{"compound": "LiMnInBr4", "space_group": "P21/m, monoclinic", "method": "r2SCAN+U+rVV10", "electron mass (at 3° from the normal to the ab plane) [m_e]": 0.94, "electron mass (along b) [m_e]": 1.5, "electron mass (at 3° from a) [m_e]": 4.5}
{"compound": "C15H14Cl2", "space_group": "P-1, triclinic", "method": "r2SCAN+rVV10", "electron mass (along [10−1]) [m_e]": 1.2, "electron mass (at 5° from b) [m_e]": 7.7}
{"compound": "CsLiFe2Br8", "space_group": "C2/m", "method": "r2SCAN+U+rVV10", "electron mass (at 14° from the normal to the bc plane) [m_e]": 29, "electron mass (along b) [m_e]": 38, "electron mass (at 14° from c) [m_e]": 48}
{"compound": "Rb2CePd3F12", "space_group": "R-3m, rhombohedral", "method": "r²SCAN", "electron mass (in the ab plane) [m_e]": 15}
{"compound": "KHg2InSe4", "space_group": "I222, orthorhombic", "method": "r2SCAN+rVV10", "electron mass (along a) [m_e]": 0.17, "electron mass (along b) [m_e]": 0.32, "electron mass (along c) [m_e]": 0.45}
{"compound": "RbAuCl4", "space_group": "C2/c", "method": "r2SCAN+rVV10", "electron mass (at 3° from a) [m_e]": 2.6, "electron mass (along b) [m_e]": 10, "electron mass (at 3° from the normal to the ab plane) [m_e]": 34}
{"compound": "Ra3Sc2UO9", "space_group": "P-3m1, trigonal", "method": "r²SCAN", "electron mass (along c) [m_e]": 25}
{"compound": "CaZrTeO6", "space_group": "P-31c, trigonal", "method": "r²SCAN", "electron mass (in the ab plane) [m_e]": 0.72, "electron mass (along c) [m_e]": 6.2}
{"compound": "BaAgB9O15", "space_group": "R3c, rhombohedral", "method": "r²SCAN", "electron mass (in the ab plane) [m_e]": 0.89, "electron mass (along c) [m_e]": 0.91}
{"compound": "RbHg2TcBr8", "space_group": "P-1, triclinic", "method": "r2SCAN+rVV10", "electron mass (along a) [m_e]": 1.8, "electron mass (at 8° from c) [m_e]": 9.5}
{"compound": "CsTlHgS2", "space_group": "P2/c", "method": "r2SCAN+rVV10", "electron mass (at 12° from [10−1]) [m_e]": 0.36, "electron mass (along b) [m_e]": 0.38, "electron mass (at 7° from [101]) [m_e]": 0.48}
{"compound": "K6Be8O11", "space_group": "P-1, triclinic", "method": "r²SCAN", "electron mass (at 28° from [110]) [m_e]": 0.49, "electron mass (at 16° from [011]) [m_e]": 0.61, "electron mass (at 14° from [1−11]) [m_e]": 0.63}
{"compound": "NaLi3ZnTeO6", "space_group": "C2, monoclinic", "method": "r²SCAN", "electron mass (at 16° from the normal to the bc plane) [m_e]": 0.49, "electron mass (along b) [m_e]": 0.51, "electron mass (at 16° from c) [m_e]": 0.58}
{"compound": "Ba3Fe2Ge4O14", "space_group": "C2", "method": "r2SCAN+U", "electron mass (along c) [m_e]": 16, "electron mass (along b) [m_e]": 47}
{"compound": "NaAgSiF6", "space_group": "P312, trigonal", "method": "r²SCAN", "electron mass (in the ab plane) [m_e]": 0.62, "electron mass (along c) [m_e]": 0.76}
{"compound": "Rb2Ga2Sb2Se", "space_group": "C2/m, monoclinic", "method": "r2SCAN+rVV10", "electron mass (along b) [m_e]": 0.12, "electron mass (at 8° from the normal to the ab plane) [m_e]": 0.48, "electron mass (at 8° from a) [m_e]": 0.79}
{"compound": "C16H14N4", "space_group": "P-1, triclinic", "method": "r2SCAN+rVV10", "electron mass (at 14° from [111]) [m_e]": 4.6, "electron mass (at 10° from a) [m_e]": 11, "electron mass (at 8° from [01−1]) [m_e]": 14}
{"compound": "C10H9BrRu", "space_group": "P21/m, monoclinic", "method": "r2SCAN+rVV10", "electron mass (along c) [m_e]": 0.91, "electron mass (along b) [m_e]": 4.2, "electron mass (normal to the bc plane) [m_e]": 18}
{"compound": "Sr2(CN2)I2", "space_group": "C2/m, monoclinic", "method": "r2SCAN+rVV10", "electron mass (along b) [m_e]": 0.38, "electron mass (at 19° from the normal to the bc plane) [m_e]": 0.55, "electron mass (at 19° from c) [m_e]": 0.71}
{"compound": "Li4Co3OF11", "space_group": "P1, triclinic", "method": "r2SCAN+U", "electron mass (at 14° from the normal to the ac plane) [m_e]": 16}
{"compound": "BaS2F10", "space_group": "C2/c, monoclinic", "method": "r2SCAN+rVV10", "electron mass (along b) [m_e]": 3.5, "electron mass (at 6° from a) [m_e]": 5.6, "electron mass (at 6° from the normal to the ab plane) [m_e]": 46}
{"compound": "Tl2Ba(SeO3)2", "space_group": "R-3m, rhombohedral", "method": "r2SCAN+rVV10", "electron mass (in the ab plane) [m_e]": 0.75, "electron mass (along c) [m_e]": 1.5}
{"compound": "BPN3H9", "space_group": "P21/c, monoclinic", "method": "r2SCAN+rVV10", "electron mass (along b) [m_e]": 0.56, "electron mass (at 12° from a) [m_e]": 0.61, "electron mass (at 12° from the normal to the ab plane) [m_e]": 0.72}
{"compound": "SrBiGaO4", "space_group": "Cmcm, orthorhombic", "method": "r²SCAN", "electron mass (along b) [m_e]": 0.56, "electron mass (along c) [m_e]": 0.64, "electron mass (along a) [m_e]": 1.7}
{"compound": "Rb2KMg2Cl7", "space_group": "I4/mmm, tetragonal", "method": "r2SCAN+rVV10", "electron mass (in the ab plane) [m_e]": 0.40, "electron mass (along c) [m_e]": 0.52}
{"compound": "Li2VF6", "space_group": "P42/mnm", "method": "r2SCAN+U", "electron mass (in the ab plane) [m_e]": 13}
{"compound": "MgCrVS4", "space_group": "Imma, orthorhombic", "method": "r²SCAN", "electron mass (along a) [m_e]": 1.1, "electron mass (along b) [m_e]": 1.4, "electron mass (along c) [m_e]": 1.5}
{"compound": "W4MoO12", "space_group": "P1, triclinic", "method": "r2SCAN+U", "electron mass (at 3° from [1−10]) [m_e]": 0.49, "electron mass (at 10° from [11−1]) [m_e]": 0.76, "electron mass (at 10° from [111]) [m_e]": 2.8}
{"compound": "CaV4O9", "space_group": "P4/n, tetragonal", "method": "r2SCAN+U", "electron mass (in the ab plane) [m_e]": 9.3}
{"compound": "CH6N5NaO3", "space_group": "C2/c, monoclinic", "method": "r2SCAN+rVV10", "electron mass (at 2° from c) [m_e]": 3.1, "electron mass (at 2° from the normal to the bc plane) [m_e]": 6.4}
{"compound": "CsSrYCl6", "space_group": "P312", "method": "r2SCAN+rVV10", "electron mass (in the ab plane) [m_e]": 4.6, "electron mass (along c) [m_e]": 7.8}
{"compound": "Sr2Mn2OSe2F2", "space_group": "I4/mmm", "method": "r²SCAN", "electron mass (in the ab plane) [m_e]": 0.85}